Within a mean-field microkinetic model on optB88-vdW//rev-vdW-DF2 (worse than guessing on published processes), thermal atomic layer deposition of platinum on Pt(111) from alternating pulses of Pt(CH$_{3}$)$_{2}$(1,5-cyclooctadiene) and HCHO (doses: 10 Pa for 2 s then 100 Pa for 10 s, with 5 s purges, cod: 1,5-cyclooctadiene) (remark: this model missed its lab check; the precursor already loosens a ligand as it lands; the model has no sink for the precursor's carbon, so any that stays limits growth; no growth of Pt, with solid C favoured; that may be false, as this functional puts deposition too far uphill) is found to have a net GPC (Pt, 100 °C) of 0.00 atoms/nm², a net GPC (Pt, 200 °C) of 0.00 atoms/nm², a net GPC (Pt, 300 °C) of 0.00 atoms/nm² and a net GPC (Pt, 400 °C) of 0.00 atoms/nm².